| compound | symmetry | system | functional | remark | result |
|---|---|---|---|---|---|
| ruthenium monoaluminide (RuAl) | #221 | fully relaxed (112)[-1-11] shear deformation | r²SCAN | past the first instability in r2SCAN | elastic strain energy per atom at a shear strain of 24.5% 215.8 meV/atom; elastic strain energy per atom at a shear strain of 25.4% 228.7 meV/atom; elastic strain energy per atom at a shear strain of 26.2% 240.8 meV/atom; elastic strain energy per atom at a shear strain of 28% 264.0 meV/atom |
| GaN | P63mc | wurtzite structure, in shear on (0001) along [1-100], other stresses relaxed | r²SCAN | - | elastic strain energy per atom at a shear strain of 35.9% 357.6 meV/atom; elastic strain energy per atom at a shear strain of 36.8% 368.7 meV/atom |
| tantalum(III) nitride (TaN) | #187 | structure type WC, tensile axis ∥ [0001], other σij = 0 | r²SCAN | - | deformation energy ΔE at 1% strain in tension 2.6 meV/atom; deformation energy ΔE at 2.5% strain in tension 16.2 meV/atom; deformation energy ΔE at 5% strain in tension 62.3 meV/atom; deformation energy ΔE at 7.5% strain in tension 134.8 meV/atom; deformation energy ΔE at 10% strain in tension 230.7 meV/atom; deformation energy ΔE at 12.5% strain in tension 347.0 meV/atom |
| nickel monosilicide (NiSi) | #62 | MnP-type phase, lattice parameters b < a < c, shear deformation in the (010)[100] system with relaxation of the other stresses | r²SCAN | - | elastic strain energy per atom at a shear strain of 16.4% 119.5 meV/atom; elastic strain energy per atom at a shear strain of 17.5% 132.3 meV/atom; elastic strain energy per atom at a shear strain of 18.4% 142.3 meV/atom; elastic strain energy per atom at a shear strain of 19.2% 143.9 meV/atom; elastic strain energy per atom at a shear strain of 21% 146.8 meV/atom |
| germanium (Ge) | #227 | compressed along the [110] axis, cell otherwise free to relax | r²SCAN | - | elastic strain energy per atom under a compressive strain of 12% 173.1 meV/atom; elastic strain energy per atom under a compressive strain of 14% 238.1 meV/atom; elastic strain energy per atom under a compressive strain of 15% 273.2 meV/atom; elastic strain energy per atom under a compressive strain of 15.5% 290.8 meV/atom; elastic strain energy per atom under a compressive strain of 16% 307.2 meV/atom |
| magnesium monoxide (MgO) | #225 | tensile axis ∥ [111], all other σij = 0 | r²SCAN | past the first instability in r2SCAN | deformation energy ΔE at 47.5% strain in tension 1584.7 meV/atom; deformation energy ΔE at 50% strain in tension 1705.9 meV/atom |
| WC | P-6m2 | WC-type structure, in shear on (10-10) along [-12-10], other stresses relaxed | r²SCAN | - | elastic strain energy per atom at a shear strain of 21% 322.3 meV/atom; elastic strain energy per atom at a shear strain of 24.5% 420.2 meV/atom; elastic strain energy per atom at a shear strain of 28% 521.8 meV/atom; elastic strain energy per atom at a shear strain of 31.5% 622.2 meV/atom |
| titanium (Ti) | #194 | fully relaxed (10-10)[-12-10] shear deformation | r²SCAN | in r2SCAN the structure is unstable, or nearly so, even before it's strained | elastic strain energy per atom at a shear strain of 1.4% 0.6 meV/atom; elastic strain energy per atom at a shear strain of 3.5% 3.4 meV/atom; elastic strain energy per atom at a shear strain of 7% 13.0 meV/atom; elastic strain energy per atom at a shear strain of 8.8% 19.8 meV/atom; elastic strain energy per atom at a shear strain of 10.5% 27.2 meV/atom; elastic strain energy per atom at a shear strain of 11.4% 30.9 meV/atom |
| iridium(IV) oxide (IrO2) | #136 | rutile-type structure, in tension along [100], other stresses relaxed | r²SCAN | run without spin, though a magnetic state lies lower at the highest stress | deformation energy ΔE at 15% strain in tension 96.4 meV/atom; deformation energy ΔE at 17.5% strain in tension 136.0 meV/atom; deformation energy ΔE at 20% strain in tension 183.1 meV/atom; deformation energy ΔE at 22.5% strain in tension 237.6 meV/atom; deformation energy ΔE at 25% strain in tension 298.6 meV/atom; deformation energy ΔE at 27.5% strain in tension 364.8 meV/atom |
| titanium disilicide (TiSi2) | #70 | C54 phase, b < a < c, uniaxial tension along [001], all other stress components relaxed | r²SCAN | - | deformation energy ΔE at 1% strain in tension 1.8 meV/atom; deformation energy ΔE at 2.5% strain in tension 10.7 meV/atom; deformation energy ΔE at 5% strain in tension 38.9 meV/atom; deformation energy ΔE at 7.5% strain in tension 80.0 meV/atom |
| lithium metaniobate (LiNbO3) | #161 | LiNbO3-type crystal, [01-1-1] shear loading on (01-12), cell otherwise free to relax | r²SCAN | - | elastic strain energy per atom at a shear strain of 15.8% 59.2 meV/atom; elastic strain energy per atom at a shear strain of 16.6% 65.0 meV/atom |
| Si | Fd-3m | ordered alloy with C on 1 of 16 Si sites, neutral Si15C cell of symmetry F-43m, in tension along [111], other stresses relaxed | r²SCAN | the structure may change to another form before the highest stress | deformation energy ΔE at 20% strain in tension 283.9 meV/atom; deformation energy ΔE at 22.5% strain in tension 332.3 meV/atom; deformation energy ΔE at 25% strain in tension 379.4 meV/atom |